First-principles data

Formula & System & Functional & Remark & q$_{Bader}$(Zr, reacting atom) at the TS [e] & q$_{Bader}$(F, reacting atom) at the TS [e] & q$_{Bader}$(Al, reacting atom) at the TS [e] & q$_{Bader}$(C, reacting atom) at the TS [e] \\
\hline
fluorinated m-ZrO$_{2}$($\bar{1}$11) with 18.0 F/nm² & ligand transfer F* + AlCl(CH3)2 → CH3* + AlFCl(CH3), which hands CH3 to a top Zr atom (originally bonded to 5 F and 3 O; already with 2 CH3 in place of as many F), A = 1.33 nm² per surface cell & r²SCAN+rVV10 & the starting surface has a lower form; the surface is metastable, as it has a lower form & 2.44 & -0.86 & 2.44 & -0.44 \\